Sn4S3Se3Te2 in Pm, neutral Sn vacancy (next to 2 S and 4 Se), 24-atom cell / rVV10 / density of states within about 0.4 eV of the Fermi energy 0.318 states/eV per atom
CrMnAs in P4/nmm, Fe substituting for Mn, 1 in 8 / r2SCAN / density of states within about 0.4 eV of the Fermi energy 0.633 states/eV per atom / spin polarization ratio near the Fermi energy -2.90 % / total spin magnetic moment of the cell 0.594 Bohr magnetons / largest local spin magnetic moment μ_spin 3.546 Bohr magnetons
ordered Ta₀.₇₅Nb₀.₂₅Au₂ in Immm, orthorhombic / r2SCAN / density of states within about 0.4 eV of the Fermi energy 0.324 states/eV per atom / Voigt–Reuss–Hill shear modulus 67.66 GPa / polycrystalline Young's modulus (Hill) 182.9 GPa / E_mix (ref. NbAu₂ and TaAu₂, both P6/mmm) -1.263 meV atom⁻¹ / Poisson's ratio (Voigt–Reuss–Hill average) 0.352 / aggregate compressional wave velocity V_P 4.069 km s⁻¹
Ba₂CaAu intermetallic in R3m, rhombohedral / PBEsol / density of states within about 0.4 eV of the Fermi energy 1.084 states/eV per atom
Ti₆Al₂PN in C2/m, monoclinic / PBEsol / density of states within about 0.4 eV of the Fermi energy 0.689 states/eV per atom / Voigt–Reuss–Hill shear modulus 77.84 GPa / polycrystalline Young's modulus (Hill) 195.8 GPa / largest normal-mode wavenumber at the simulation cell's Brillouin-zone center 611.9 cm^-1 / E_mix (ref. Ti₃AlN and Ti₃AlP, both Cmcm) 19.46 meV atom⁻¹ / Poisson's ratio (Voigt–Reuss–Hill average) 0.258
zirconium telluride (Zr₅Te₆) in P3̄m1, trigonal, lead substitutional on zirconium (site 4 of 4), 1 out of 15 / r²SCAN+SOC / density of states within about 0.4 eV of the Fermi energy 0.574 states/eV per atom
Ag₅In₂Sn intermetallic in Pmmm, orthorhombic, zinc substitutional on indium, 12.5% Zn-doped / MS0 / density of states within about 0.4 eV of the Fermi energy 0.296 states/eV per atom
ordered Si₀.₅Ge₀.₁₂₅Sn₀.₃₇₅ in Pmm2, orthorhombic, neutral silicon-on-tin antisite defect (next to 1 Ge, 2 Si and 1 Sn), 32 atoms per supercell / r2SCAN / density of states within about 0.4 eV of the Fermi energy 0.044 states/eV per atom